{"compound": "rhombohedral Ga2MgN2", "space_group": "R-3m", "system": "H interstitial", "method": "DFT-r2SCAN", "interstitial hydrogen binding energy [eV]": -2.01, "effective volume of one added hydrogen atom [Å³]": 2.0, "change in total magnetization of the cell upon insertion of one H atom [Bohr magnetons]": 1}
{"compound": "Cu9O8(O2)", "space_group": "P-1", "method": "r2SCAN+U+rVV10", "volume [Å³ per atom]": 10.1}
{"compound": "monoclinic AgCdHgTe3(11-2)", "space_group": "C2/m", "method": "r2SCAN+rVV10", "electron work function [eV]": 5.14}
{"compound": "monoclinic Ba4Hf2O11Sc2", "space_group": "C2", "method": "DFT-HSE06", "calculated Eg [eV]": 4.38}
{"compound": "trigonal O6PdSe2", "space_group": "P-3", "method": "r2SCAN+rVV10", "ΔHf [eV atom⁻¹]": -0.62}
{"compound": "Er2TiTa2Si4", "space_group": "Pnma", "method": "DFT-r2SCAN", "ΔHf [eV atom⁻¹]": -0.82}
{"compound": "hexagonal AgAsBa2Li2Te2(0001)", "space_group": "P63/mmc", "method": "r2SCAN+rVV10", "surface energy per unit area [J/m2]": 0.35}
{"compound": "Li17GdTa18CO35", "space_group": "Cm", "method": "DFT-r2SCAN", "shear modulus G [GPa]": 112, "Young's modulus E [GPa]": 276}
{"compound": "B2 iron monosilicide", "method": "DFT-r2SCAN", "ΔHf [eV atom⁻¹]": -0.27, "expt.": "FeSi (P213): formation enthalpy -76.9 kJ/mol (298 K)"}
{"compound": "monoclinic Cr2CuH2O8", "space_group": "P21/c", "method": "r2SCAN+U+rVV10", "shear modulus G [GPa]": 18, "Young's modulus E [GPa]": 45}
{"compound": "tetragonal Ga2O7SrY2", "space_group": "I4/mmm", "method": "r2SCAN+rVV10", "magnetic moment [μ_B/atom]": 0.00}
{"compound": "rhombohedral ordered CaTe0.8S0.2", "space_group": "R-3m", "method": "r2SCAN+rVV10", "magnetic moment [μ_B/atom]": 0.00}